DFT results

We ran r2SCAN+rVV10 on polar orthorhombic (Pca21) ZrO2 with Al on 6.25% of the cation sites, Si on 3.12% of the cation sites and compensating vacancies on 1.56% of the O sites (stress-free, one quasi-random Zr29Al2SiO63 cell) (remark: the polar phase is strongly distorted) and found that its mean BEC of Al is 3.34 e, its mean BEC of Zr is 5.31 e, its mean BEC of Si is 4.44 e and its mean BEC of O is -2.62 e.

When MoSi₂ (space group I4/mmm, tetragonal) (C11b structure, in shear on (011) along [100], other stresses relaxed) is calculated with DFT (r2SCAN) (remark: past the first instability in r2SCAN), the lowest Christoffel eigenvalue ρv² over all propagation directions at 17.5% shear strain is 19.9 GPa.

When the aqueous cleavage of the Si-O bond of Si(OSiH3)2(CH3)-OSiH3 (a cluster model of a low-k organosilicate) by F⁻ (3 further explicit waters, etchant at 1 mol/L, associative path) is calculated with PBE0-D3(BJ)/SMD//B3LYP-D4 (remark: this method missed its lab check), the G(reactant complex) − G(separated reactants) at 25 °C is 46.3 kJ/mol, the G_rel of the 1st TS (forming Si–F bond, 25 °C, zero at separated reactants) is 67.5 kJ/mol, the ΔG(separated reactants → intermediate adduct) at 25 °C is 55.4 kJ/mol, the relative free energy of TS2 at 25 °C (Si-O cleavage, separated reactants taken as zero) is 86.2 kJ/mol and the product-complex free energy at 25 °C, referenced to the free reactants is 63.2 kJ/mol.

We ran DFT (PBEsol) on the B step (close-packed, with a triangular microfacet) on the (111) surface of NiSi2 (fluorite structure, unreconstructed, terrace ending in a whole Si-Ni-Si layer, one layer high, from the vicinal (553) surface with terraces 14.3 Å wide, second lowest-energy edge termination in PBEsol at midway chemical potentials, whose least coordinated atom is Ni with 4 neighbours, with 1 fewer Si atom per period than the crystal and its terraces would have, for the Si atom with 7 neighbours within 2.80 Å) and found that its outward displacement from the bulk position normal to the vicinal surface is 0.07 Å and its average bond length change relative to bulk is -0.4 %.

When cyclo[CH(SiCl3)CHCHCHCH] adsorbed on Ru/Si-terminated CsCl-type RuSi(110) is calculated with rev-vdW-DF2 (remark: this method missed its lab check on binding energies), the harmonic Gibbs free energy of adsorption at 10 Pa and 200 °C is 0.06 eV, the harmonic Gibbs free energy of adsorption at 10 Pa and 300 °C is 0.36 eV and the harmonic Gibbs free energy of adsorption at 10 Pa and 400 °C is 0.67 eV.

We ran rev-vdW-DF2 on Al(CH3)2Cp adsorbed on Al/Rh-terminated RhAl(110) and found that its smallest bond length between Al of the adsorbate and Rh of the surface is 2.50 Å, its shortest Al(adsorbate)–Al(surface) bond length is 2.62 Å, its smallest bond length between C of the adsorbate and Rh of the surface is 2.25 Å, its smallest bond length between C of the adsorbate and Al of the surface is 2.31 Å, its longest intra-adsorbate Al-C bond length is 2.25 Å and its longest intra-adsorbate C-C bond length is 1.51 Å.

When F on O's site next to interstitial H in monoclinic HfO2 (space group P21/c) (charge -1, spin 1/2, on the O site with 3 Hf at a mean 2.08 Å, about C1 symmetry, nucleus: Hf with 7 O at 2.05 to 2.26 Å, 3.41 Å from the atom with the most spin) is calculated with PBEsol on HSE06 geometries (remark: this charge is never the stable one), the net unpaired spin inside the atomic Voronoi polyhedron is 0.021 electrons.

When a random distribution of Si on the Ta sublattice of TaC (space group Fm3̄m, cubic) (2.9 per 100 lattice sites, or 6% of the Ta sites) is calculated with DFT (PBEsol), the volumetric mass density is 14.1 g/cm3 and the volume dilatation referred to a perfect lattice of as many sites (uncertain by no less than 0.5 percentage points) is -0.9 %.

When the S–Ni pair (neutral atoms, isolated) (lowest electronic state found, head-on collision, by centre-of-mass energy) is calculated with scalar-relativistic CCSD(T) (remark: not checked against measurements), the minimum internuclear distance at a collision energy of 1 eV is 1.509 Å, the minimum internuclear distance at a collision energy of 3 eV is 1.446 Å, the minimum internuclear distance at a collision energy of 10 eV is 1.308 Å, the minimum internuclear distance at a collision energy of 30 eV is 1.116 Å, the minimum internuclear distance at a collision energy of 100 eV is 0.877 Å and the minimum internuclear distance at a collision energy of 1000 eV is 0.4742 Å.

We ran LAK on r2SCAN geometries on an O atom (bonded to 2 In and 1 Zn; 3.75 Å from the defect) at interstitial H (charge -1; as a hydroxyl; nearest metals In at 2.5 Å, Ga at 2.5 Å, Ga at 2.6 Å, Zn at 2.6 Å and In at 3.1 Å) in low-density a-InGaZnO₄ (ρ = 5.53 g/cm³) (remark: such values missed their lab check; a learned potential made the glass; metals trap two of the electrons, and in HSE06 such forms are almost never as stable as charge +1; includes a lasting rearrangement of the glass) and found that its electric quadrupole coupling constant C_Q of the O-17 nucleus is 4.74 MHz.

We ran r2SCAN + Boltzmann transport with a constant mean free path on A7 P (space group R-3m) (r2SCAN structure) (remark: not checked against measurements; without dispersion, so weakly bound layers or chains may lie too far apart) and found that its three-axis-averaged transverse orbital Δρ/ρ(0) at Bℓ = 100 T nm (ℓ the mean free path) is 4.2 %, its three-axis-averaged transverse orbital Δρ/ρ(0) at Bℓ = 1000 T nm (ℓ the mean free path) is 120 %, its longitudinal orbital MR (three-axis average, field × mean free path = 100 T nm) is 1.9 % and its longitudinal orbital MR (three-axis average, field × mean free path = 1000 T nm) is 38 %.

When Al–ligand bond scission in Al(CH₃CH(CH₂)CH₃)Cl* yielding AlCl* and CH₃CH(CH₂)CH₃* on the Al/Ni-terminated (110) surface of NiAl is calculated with RPBE//rev-vdW-DF2, the E_a from the adsorbed reactant is 0.96 eV.